Calculations on BaPb₃SbSe₂Br [Immm, orthorhombic] with PBEsol yield a mean atomic volume of 32.5 Å³/atom.
Calculations on HfRuNiAl [F4̄3m, cubic] with PBEsol yield an a-axis length of 6.129 Å, a D_calc of 10.54 g/cm^3 and a mean nearest-neighbour (NN) spacing of 2.654 Å.
Calculations on Zr₂MgIn [I4/mmm, tetragonal] with HSE06 yield an E_form of -0.21 eV per atom.
With PET-OMat-S (machine-learned potential), we obtain for TiIr₅P [P4/mmm, tetragonal] a bulk elastic modulus of 266 GPa.
Calculations on CdSnO3 [R3c] with PBEsol (remark: doubtful) yield an average high-frequency dielectric constant of 5.307 and a polarization-averaged long-wavelength refractive index of 2.304.
Calculations on CaPt₆B₂ [P6/mmm, hexagonal] with PBEsol yield a mean atomic volume of 16.1 Å³/atom.
With PBEsol, we obtain for TiIr₂Ga [P4/mmm, tetragonal] (remark: without LO-TO splitting) a maximum zone-center phonon frequency (no LO-TO splitting) of 296 1/cm.
With RPA@r²SCAN, we obtain for WVN [P3m1, trigonal] an E_form of -0.43 eV per atom.
With mBEEF, we obtain for rocksalt strontium sulphide [Fm3̄m, cubic] (uniaxial [111] strain of -0.8%) a total energy per atom referenced to zero strain of 0.487 meV atom⁻¹ and a longitudinal stress in uniaxial tension (+) or compression (−) of -0.570 GPa.
Calculations on PtCuSbS₂ [Cmc2₁, orthorhombic] with PBEsol (remark: without LO-TO splitting) yield a maximum zone-center phonon frequency (no LO-TO splitting) of 341 1/cm.
Calculations on SnZrSi₂O₇ [C2, monoclinic] with PBEsol yield a conduction-band effective mass of 1.26 m_0.
Calculations on ordered Mg₀.₄Zn₀.₆O [I4̄m2, tetragonal] (under 1.5 GPa) with PBEsol (remark: without LO-TO splitting) yield a maximum zone-center phonon frequency (no LO-TO splitting) of 618 1/cm.
With r2SCAN, we obtain for MgAgZn₂ [I4̄m2, tetragonal] a density of states N(E) averaged over approximately E_F ± 0.2 eV of 0.227 states/eV per atom, a mean Fermi speed of 11.28 10⁵ m/s, a Hill-averaged shear modulus G_H of 18.85 GPa, a Young's modulus (Voigt–Reuss–Hill average) of 52.32 GPa, an elastic stiffness coefficient c11 of 98.74 GPa and an elastic stiffness coefficient c12 of 63.11 GPa.
With LDA, we obtain for Mo₂WH₃ [Cmcm, orthorhombic] a density of states N(E) averaged over approximately E_F ± 0.4 eV of 0.438 states/eV per atom and an energy of mixing ΔE_mix (reference states: WH and MoH, both in space group P63/mmc) of -1.579 meV atom⁻¹.
Calculations on Pb₃S₂Se [C2/c, monoclinic] (-2.4% (001) biaxial strain) with r2SCAN yield a maximum first-shell S–neighbour separation r_max of 3.015 Å and an ε_zz (z normal to the (001) plane) of 2.458 %.
Calculations on TiPt2S2Se4 [P3m1] with mBEEF (remark: doubtful: it includes the strain energy of another functional's geometry) yield an E_form of -0.67 eV per atom.